With LDA on rescaled PBEsol geometries, we obtain for the step along [1-10] on the (110) surface of Ir (Fm-3m) (unreconstructed, one layer high, from the vicinal (5 5 -1) surface with terraces 9.6 Å wide) (remark: the same calculation in r2SCAN+rVV10 missed its lab check; not converged with the slab's thickness or the k-mesh; the unreconstructed terrace may be unstable against steps) a ledge formation energy per edge repeat unit of -108 meV and an E$_{step}$ per unit length of -40.0 meV/Å.
Calculations on the step edge parallel to [$\bar{1}$2$\bar{1}$0] between (10$\bar{1}$0) terraces of hexagonal Co (No. 194) ((30$\bar{3}$1) vicinal slab, no reconstruction, step height 1 layer, terrace width 11.9 Å, short first interlayer spacing on the terrace, lowest-energy step-edge termination (PBEsol), minimum coordination number 8 at Co) with DFT (PBEsol) (remark: the same calculation in r2SCAN+rVV10 missed its lab check) yield a ledge formation energy per edge repeat unit of 319 meV and an E$_{step}$ per unit length of 129.8 meV/Å.
Calculations on the triangular-microfaceted close-packed step (B step) between Ti-terminated (111) terraces of cubic TiN (No. 225) (unreconstructed single-layer step, (331) vicinal, 6.0 Å terraces, lowest-energy PBEsol edge termination at midway chemical potentials, least-coordinated atom Ti with 3 neighbours, 0.67 excess N atoms per period relative to bulk and terraces) with DFT (PBEsol) (remark: the same calculation in r2SCAN+rVV10 missed its lab check; the unreconstructed terrace may be unstable against steps) yield a step-edge formation energy per repeat (Δμ at the centre of the window between the elemental limits) of -451 meV, a step formation energy β per unit length (chemical potentials halfway between the elemental limits) of -151.6 meV/Å, a step formation energy per period in the Ti-rich limit (μ_Ti of pure Ti) of 844 meV and a step formation energy per period in the N-rich limit (μ_N of pure N) of -1747 meV.
With DFT (PBEsol), we obtain for the step edge parallel to [1$\bar{1}$2] between (110) terraces of cubic Rh (No. 225) (no reconstruction, monolayer-high, from the (11 9 $\bar{1}$) vicinal surface with 10.9 Å wide terraces) (remark: the same calculation in r2SCAN+rVV10 missed its lab check) a ledge formation energy per edge repeat unit of 291 meV and an E$_{step}$ per unit length of 63.0 meV/Å.
Calculations on the step edge parallel to [1$\bar{1}$0] between (110) terraces of cubic Cu (No. 225) (no reconstruction, monolayer-high, from the (7 7 $\bar{1}$) vicinal surface with 12.5 Å wide terraces) with RPBE on rescaled PBEsol geometries (remark: the same calculation in r2SCAN+rVV10 missed its lab check; not converged with the slab's thickness or the k-mesh) yield a ledge formation energy per edge repeat unit of 0 meV and an E$_{step}$ per unit length of -0.1 meV/Å.
Calculations on the step edge parallel to [$\bar{1}$11] between (211) terraces of cubic W (No. 229) (no reconstruction, monolayer-high, from the (312) vicinal surface with 6.7 Å wide terraces) with r2SCAN+rVV10 on rescaled PBEsol geometries (remark: this method missed its lab check) yield a ledge formation energy per edge repeat unit of 184 meV and an E$_{step}$ per unit length of 67.0 meV/Å.
With LDA on rescaled PBEsol geometries, we obtain for the open step along [11-2] on the (111) surface of Ni (Fm-3m) (unreconstructed, one layer high, from the vicinal (132) surface with terraces 4.9 Å wide) (remark: the same calculation in r2SCAN+rVV10 missed its lab check) a ledge formation energy per edge repeat unit of 927 meV and an E$_{step}$ per unit length of 221.0 meV/Å.